Computed values

With harmonic transition-state theory on r²SCAN+rVV10//rev-vdW-DF2, we obtain for the dissociation step *IrH(PF<sub>3</sub>)<sub>4</sub> → *IrH(PF<sub>3</sub>)<sub>3</sub> + *PF<sub>3</sub> on P/Ir(111) with 5.0 P atoms per nm² already on the surface (slab area 1.61 × 10⁻¹⁴ cm² per cell) (remark: the same calculation in rev-vdW-DF2 missed its lab check on clean surfaces' barriers; the surface itself rearranges; the layer rearranges into a higher form than its reference, and a lower one may exist) a log10 of the reverse reaction rate per site in s⁻¹ at unit coverages and 300 °C of -7.1.
With PBEsol at r²SCAN's lattice, we obtain for the vacancy-B pair (V<sub>C</sub>–B<sub>C</sub>) in 3C-SiC (3C polytype, charge state +1, point group Cs) a mean B–Si distance (defect B to 3 Si neighbours) of 1.903 Å.
Calculations on the band of the antisymmetric N-H stretch of NH2 bonded to N and Rh (one mode per cell) at the reacting site after the step N2H4 → NHNH2* + H* (N2H4 dissociates at a bond to H) on clean Rh(111) surface (computational cell 1.0 nm² in area) with rev-vdW-DF2 (remark: such values missed their lab check in r2SCAN+rVV10; the product may have lower forms) yield a harmonic normal-mode frequency of 3346 cm⁻¹.
Calculations on the reaction Ru(acac)2(CO)2* → Ru(acac)(CO)2* + acac* on Ru(10-11) (acac: acetylacetonate) with RPBE//rev-vdW-DF2 yield a forward activation barrier from the adsorbed reactant of 0.06 eV and a TS energy vs. gas-phase reactant of -0.16 eV.
With TASK on r²SCAN+rVV10 geometries, we obtain for the short-circuited Ru/wz-AlN/Ru heterostructure with all layers (0001)-oriented (8 cation planes thick, hcp Ru strained to fit the film, abrupt single-domain model, with 2/3 N added for each outermost cation at its top interface, polarized toward the top interface) (remark: not checked against measurements) an electric field in the film perpendicular to the interfaces (positive in the polarisation direction) of -0.7 MV/cm.
With RPBE on rescaled r²SCAN geometries, we obtain for an unsupported Ø 0.59 nm nanowire with [100] axial orientation, made of AlNb<sub>3</sub> (Pm-3n) (8 atoms/cell, cell formula Al<sub>2</sub>Nb<sub>6</sub>, 300 K, I ∥ wire axis) (remark: not checked against measurements; functionals differ widely on its moments) a Sharvin conductance of 3.54 G₀, an area-specific ballistic conductance G<sub>bal</sub>/A of 0.999 ×10¹⁵ S/m², a ballistic conductance per area normalized to the bulk value of 1.04, a (σ/τ)/(σ/τ)_bulk at equal constant τ of 1.49 and a majority-spin fraction of the ballistic conductance of 55 %.
With r²SCAN molecular dynamics, we obtain for a primary knock-on sulfur atom in WS<sub>2</sub> (2H stacking, CN = 3 (W), N = 150 atoms, T = 0 K, lattice from r2SCAN+rVV10, recoil tilted ~3° from [10-10], 65° from the vector to a bonded atom, impact parameter b = 1.4 Å for the W 3.7 Å downrange, E<sub>PKA</sub> = 24.8 eV, single run) a residual S vacancy count of 1, a residual W vacancy count of 0.00, a total number of atoms left in interstitial, off-lattice or antisite positions of 1, a number of same-species replacements of 0.00 and a final PKA displacement of 5.5 Å.
With rev-vdW-DF2 on r²SCAN+rVV10 geometries, we obtain for one Kr atom in vitreous MgSiO<sub>3</sub> (lowest-energy interstitial site of one cell, centre 2.33 Å from the nearest pristine host atom, shortest contact with the host Kr···O 2.74 Å) (remark: not checked against measurements; a learned potential made the glass; bonds of the glass change) a ΔE<sub>sol</sub> (free gas → dissolved state, negative if exothermic) of 1.06 eV.
Calculations on monoclinic (P21/c) HfO2 with Y on 12.5% of the cation sites and W on 6.25% of the cation sites (stress-free, one quasi-random Hf26Y4W2O64 cell) with HSE06 yield a tr(ε^S)/3 (static, relative) of 18.5, a lowest principal low-frequency permittivity at constant strain, electronic plus ionic of 14.9, a second-largest principal static permittivity at constant strain of 19.3 and a largest principal static relative permittivity ε^S of 21.3.
With PBEsol ΔSCF on r²SCAN+rVV10 geometries, we obtain for a Si atom (bonded to 4 F, and to O of the surface) of intact adsorbed SiF4 on bare m-HfO<sub>2</sub>(001) surface (surface concentration Γ = 0.95 nm⁻²) (remark: its lab check passed, but had no case like this; the surface is metastable, as it has a lower form; at best metastable, as a reacted form is lower; a bond of the surface opens) a Si 2p3/2 core-level binding energy (CLBE, from the surface's pre-adsorption vacuum level, aligned to one measured peak) of 109.80 eV.
With RPBE//rev-vdW-DF2, we obtain for the reaction 3 HfF4(g) + 6 N2H4(g) → Hf3N4(s) + 2 N2(g) + 4 NH3(g) + 12 HF(g) (remark: this method missed its lab check, putting depositions too far uphill) a reaction energy (electronic) of 4.58 eV, a thermodynamic driving force as ΔG of reaction at 200 °C, each gas at 1 bar of -1.51 eV, a thermodynamic driving force as ΔG of reaction at 300 °C, each gas at 1 bar of -2.61 eV and a thermodynamic driving force as ΔG of reaction at 400 °C, each gas at 1 bar of -3.72 eV.
Calculations on a single Au adatom at a B step (with a triangular microfacet) of Ag(111) with transition-state theory on r²SCAN+rVV10 (remark: this method missed its lab check on barriers) yield a per-path rate constant for hopping along the foot of the step at 25 °C of 100000 s⁻¹, a per-path rate constant for hopping along the foot of the step at 100 °C of 2.8e+06 s⁻¹, a per-path rate constant for hopping along the foot of the step at 250 °C of 1.2e+08 s⁻¹ and a per-path rate constant for hopping along the foot of the step at 400 °C of 9.6e+08 s⁻¹.
With r²SCAN on HSE06 geometries, we obtain for the Zr-N pair (Zr<sub>Si</sub>–N<sub>O</sub>) in low quartz (SiO<sub>2</sub>) (charge +2, spin 1/2, about C1 symmetry, nucleus: O with 1 Si at 1.63 Å and 1 Zr at 1.91 Å, 2.76 Å from the atom with the most spin) a ¹⁷O quadrupole coupling constant of -2.64 MHz and a N↑ − N↓ in the atom's Voronoi cell of 0.023 electrons.
With optB88-vdW//rev-vdW-DF2, we obtain for WF<sub>6</sub> (g) + 6 SiH(CH<sub>3</sub>)<sub>3</sub> (g) = W (s) + 6 SiF(CH<sub>3</sub>)<sub>3</sub> (g) + 3 H<sub>2</sub> (g) (remark: this method missed its lab check, putting depositions too far uphill) a reaction energy (electronic) of -5.43 eV, a thermodynamic driving force as ΔG of reaction at 200 °C, each gas at 1 bar of -6.63 eV, a thermodynamic driving force as ΔG of reaction at 300 °C, each gas at 1 bar of -6.85 eV and a thermodynamic driving force as ΔG of reaction at 400 °C, each gas at 1 bar of -7.09 eV.
Calculations on the C-Bi pair (C<sub>Si</sub>–Bi<sub>Si</sub>) in diamond cubic Si (N↑ − N↓ equivalent to 0 μB at q = +1 and 1 μB at q = 0) with HISS (remark: such values missed their lab check) yield a ΔE<sub>rel</sub> at q = +1, initial geometry q = 0 of 0.48 eV, a S (q = +1, from the q = 0 geometry) of 13, an effective vibrational quantum ħΩ at charge +1 along the generalized coordinate Q between charge states +1 and 0 of 37 meV, an effective vibrational quantum ħΩ at charge 0 along the generalized coordinate Q between charge states +1 and 0 of 24 meV and a FWHM at 0 K of the luminescence from hole capture by a centre of charge 0 of 0.29 eV.
With r2SCAN, we obtain for Pt substituting for Nb at the unstable stacking fault for 1/2[1-11] slip on (110) in Nb (Im-3m) a Q<sub>Bader</sub>(Pt), site nearest the fault plane of -1.85 e, a d<sub>min</sub>(Pt–X) at the site nearest the fault plane, X = any neighboring atom of 2.758 Å, a Bader charge of Pt far from the fault of -1.88 e, a Pt nearest-neighbour distance far from the fault plane of 2.857 Å and a relaxation volume Ω<sub>rel</sub> in the bulk-like region distant from the fault of -4.6 Å^3.
With r2SCAN, we obtain for an O atom (bonded to 2 In, 1 Ga and 1 Zn; 2.80 Å from the defect) at an O vacancy holding one H (charge -1; as H on metal; the missing O was bonded to 3 In; nearest metals In at 1.7 Å, In at 1.8 Å, In at 2.2 Å, Zn at 3.1 Å and In at 3.2 Å) in amorphous-phase InGaZnO<sub>4</sub> (remark: such values missed their lab check; a learned potential made the glass; it may ionize in a larger cell; metals trap two of the electrons, and in HSE06 such forms are almost never as stable as charge +1) a ¹⁷O C_Q of -1.96 MHz and an asymmetry parameter η of the electric field gradient tensor of 0.63.
Calculations on an In atom (bonded to 6 O; 3.61 Å from the defect) at an O vacancy (charge 0; the missing O was bonded to 2 In and 1 Zn; nearest metals Zn at 1.3 Å, In at 2.1 Å, In at 2.2 Å, Ga at 2.9 Å and Ga at 3.0 Å) in amorphous In-Ga-Zn oxide (In:Ga:Zn = 2:1:3) with HSE06 on r²SCAN geometries (remark: such values missed their lab check, which had only other elements; a learned potential made the glass) yield a ¹¹⁵In NMR quadrupolar coupling parameter C_Q of -232 MHz.
With r2SCAN, we obtain for an O atom (bonded to 1 In and 2 Ga at 1.80 to 2.14 Å) in amorphous In-Ga-O with In:Ga = 1:2 (defect-free, melt-quenched sample 8) (remark: such values missed their lab check; a learned potential made the glass) a ¹⁷O C_Q of 4.75 MHz and an asymmetry parameter η of the electric field gradient tensor of 0.74.
With transition-state theory on r²SCAN+rVV10, we obtain for the ligand transfer F* + SiCl3(CH3) → Cl* + SiFCl2(CH3), which hands Cl to a top La atom (originally bonded to 9 F) on LaF3(0001) (1.33 nm² cell) (remark: this method missed its lab check on barriers; other bonds change too) a lg(r/s⁻¹) per free surface site at 150 °C, starting from the gas at a pressure of 1 Torr of 4.2, a lg(r/s⁻¹) per free surface site at 250 °C, starting from the gas at a pressure of 1 Torr of 3.6, a lg(r/s⁻¹) per free surface site at 350 °C, starting from the gas at a pressure of 1 Torr of 3.1, a base-10 logarithm of the forward rate constant in s⁻¹ at 150 °C, with the adsorbed state as the initial state of 9.8, a base-10 logarithm of the forward rate constant in s⁻¹ at 250 °C, with the adsorbed state as the initial state of 10.4 and a base-10 logarithm of the forward rate constant in s⁻¹ at 350 °C, with the adsorbed state as the initial state of 10.8.
Calculations on Ge incorporated on the Ta sublattice in Ta<sub>2</sub>N (P-31m) (rich limits from the elemental reference phases or the onset of spontaneous vacancy formation, neglecting secondary compound phases) with PBEsol on r²SCAN geometries (remark: not checked against measurements) yield a dissolution energy of Ge from bulk Ge (Ta-rich) of 3.17 eV and a dissolution energy of Ge from bulk Ge (N-rich) of 1.58 eV.
Calculations on a single Cu adatom on two layers of pseudomorphic Ru on Pt(111) with r²SCAN+rVV10 (remark: the added element's arrangement is assumed) yield a shortest distance to an Ru atom at the most stable adsorption site of 2.49 Å, a h<sub>ad</sub> at the global-minimum site (zero at the clean surface's outermost atom) of 1.83 Å, a Bader charge at the preferred adsorption site of 0.01 e, an absolute value of the Hirshfeld-projected spin moment on the adatom, most stable site of 0.00 Bohr magnetons and a hcp-hollow energy minus fcc-hollow energy of -0.079 eV.
With LAK on r²SCAN geometries, we obtain for an In atom (bonded to 5 O and 1 H; to 5 O without the defect; 2.15 Å from the defect) at an O vacancy with one H 2.0 Å away (charge -1; as H on metal; the missing O was bonded to 1 In and 3 Zn; the metals nearest to the vacant site are In at 1.6 Å, Zn at 1.9 Å, Zn at 2.1 Å, Zn at 2.6 Å and Zn at 3.3 Å) in amorphous In-Zn-O with In:Zn = 1:1 (remark: such values missed their lab check, which had only other elements; a learned potential made the glass; it may ionize in a larger cell; metals trap two of the electrons, and in HSE06 such forms are almost never as stable as charge +1) a ¹¹⁵In NMR quadrupolar coupling parameter C_Q of -160 MHz.
With rev-vdW-DF2, we obtain for the reaction SiH3CH3* → SiH2CH3* + H* on Si-terminated IrSi(011) (axes b < a < c) precovered with 7.6 Si per nm² (1.57 nm² cell) a transition-state Si–H bond length for the bond being broken of 1.68 Å, an abs(ν<sub>imag</sub>) at the TS, rigid slab of 179 cm⁻¹, a net adsorbate charge at the transition state from Bader analysis of -0.18 e and a zero-point vibrational energy correction to the forward reaction barrier of -0.05 eV.
With PBEsol on r²SCAN geometries, we obtain for a primary knock-on tellurium atom in Sb<sub>2</sub>Te<sub>3</sub> (tetradymite structure, recoiling atom with 3 Sb bonds, 140-atom supercell, 0 K, at the r2SCAN+rVV10 lattice, about 3° off the reversed bond vector of one neighbour, 86° from the nearest bond, 122° from the c axis, trajectory line 1.2 Å from the Te atom 3.7 Å ahead, single trajectory, PKA energy 11.9 eV) (remark: not checked against measurements) a maximum potential energy along the trajectory relative to the perfect crystal of 8.12 eV.
With r2SCAN, we obtain for an O atom (bonded to 1 In and 2 Ga at 1.86 to 2.06 Å) in amorphous In-Ga-O with In:Ga = 1:5 (defect-free, melt-quenched sample 3) (remark: such values missed their lab check; a learned potential made the glass) a ¹⁷O C_Q of 4.71 MHz and an asymmetry parameter η of the electric field gradient tensor of 0.35.
With HSE06-D3(BJ)//r²SCAN+rVV10, we obtain for the reaction O-H* + O-AlMe2* → (O)2AlMe* + CH4 (later ligand exchange; following O-H* + AlMe3 → O-AlMe2* + CH4; the grafted Al is bonded to one O and one OH of the surface) on hydroxylated h-La<sub>2</sub>O<sub>3</sub>(0001) with 10.0 OH/nm² (slab model with a 1.20 nm² lateral cell) (remark: r2SCAN+rVV10 missed its lab check on barriers; may be largely strain; other bonds change too) a forward activation energy of 1.18 eV and a reverse barrier from the adsorbed products of 1.25 eV.
With LAK on r²SCAN geometries, we obtain for an O atom (bonded to 3 Ga and 1 Zn; 2.94 Å from the defect) at an O vacancy holding one H (charge +1; as H on metal; the missing O was bonded to 2 Ga; nearest metals Ga at 1.8 Å, Ga at 2.4 Å, Zn at 2.7 Å, Ga at 2.9 Å and Zn at 3.0 Å) in amorphous In-Ga-Zn oxide (In:Ga:Zn = 1:4:1) (remark: such values missed their lab check; a learned potential made the glass) a ¹⁷O C_Q of -2.76 MHz.
With DD-PBE0 on HSE06 geometries, we obtain for Ag on Ga's site in beta-Ga2O3 (C2/m) (charge +1, spin 1/2, on the Ga site with 6 O at a mean 2.00 Å, about C1 symmetry) a N↑ − N↓ summed over all Ag atoms of 0.30 electrons, a N↑ − N↓ summed over all Ga atoms of -0.01 electrons and a N↑ − N↓ summed over all O atoms of 0.70 electrons.
Calculations on the step Ni(CH<sub>2</sub>CHCH<sub>2</sub>)* + O* ⟶ CH<sub>2</sub>CHCH<sub>2</sub>O* + Ni* on the Ni(111) slab with harmonic transition-state theory on rev-vdW-DF2 (remark: this method missed its lab check on barriers; only an estimate, as no saddle converged) yield a log10 of the forward reaction rate per site in s⁻¹ at unit coverages and 200 °C of -3.5, a log10 of the forward reaction rate per site in s⁻¹ at unit coverages and 300 °C of -0.8, a log10 of the forward reaction rate per site in s⁻¹ at unit coverages and 400 °C of 1.1 and a log10 of the reverse reaction rate per site in s⁻¹ at unit coverages and 300 °C of 7.4.
With ωB97M-V/SMD//B3LYP-D4, we obtain for the aqueous oxidation of the Ge-S bond of GeH2(OH)-SGeH3 (a cluster model of GeS2) by H2O2 (3 further explicit waters, etchant at 1 mol/L, multistep oxidation) (remark: this method missed its lab check; the change with temperature is unreliable; B3LYP-D4 and ωB97M-V disagree, so the saddle may be misplaced; probably too high, as this functional overestimates saddles with a long O-O bond) a log10 k (Eyring, per bond, k in s⁻¹, 80 °C, 1 M etchant) of -11.8.
With RPBE//r²SCAN+rVV10, we obtain for the reaction H2O(g) → OH* + H* (dissociative adsorption) at two atoms of one trimer (bare As and bare As) on clean GaAs(111)B-(2×2) surface (slab model with a 1.66 nm² lateral cell) (remark: not checked against measurements) an E<sub>ads</sub> of the unreacted molecule (negative = bound) of 0.07 eV.